First-principles data

With DFT (r2SCAN), we obtain for Hf0.5Zr0.5O2 (polar orthorhombic, Pca2_1) co-doped with Y on 12.5% and Ce on 6.25% of cation sites, with charge-compensating vacancies on 3.12% of the O sublattice (cell and ions relaxed to zero stress, single Hf13Zr13Y4Ce2O62 SQS cell) (remark: the polar phase is strongly distorted; a more distorted form of the stress-free polar phase is lower) an a of 5.257 Å, a cell parameter b of 5.137 Å and a unit-cell edge c of 5.153 Å.

With DFT-LDA, we obtain for w-ZnS:Mg with Mg at 8.33% of cation sites (cell and ions relaxed to zero stress, single Zn44Mg4S48 SQS cell) (remark: not checked against measurements) an a of 3.758 Å and a unit-cell edge c of 6.166 Å.

With r2SCAN+rVV10, we obtain for polar Pca2₁ Hf0.5Zr0.5O2 containing Gd on 6.25% of cation sites together with compensating O-site vacancies on 1.56% of O sites ((111) growth plane, +3% biaxial strain, disorder represented by a single quasi-random Hf15Zr15Gd2O63 supercell) (remark: not checked against measurements) an a of 5.330 Å, a cell parameter b of 5.128 Å and a unit-cell edge c of 5.140 Å.

With DFT (PBEsol), we obtain for Ruddlesden-Popper Ca3Zr2O7 ((001) film at +2% biaxial strain, space group Cmc21, the ideal Ruddlesden-Popper cell's axes a ≤ b) (remark: not checked against measurements) a lattice constant a of 4.103 Å, a unit-cell edge length b of 4.103 Å, a cell parameter along the c axis of 19.405 Å, a V per formula unit of 163.34 Å3 and an avg. ∠M–X–M (X = anion linking MX₆ octahedra) of 147.2 deg.